Calculated properties

## PdAgO2 (P2/m), (001) surface, 8.4 Å film
GGA-PBEsol results
calculated band gap: 0.00 eV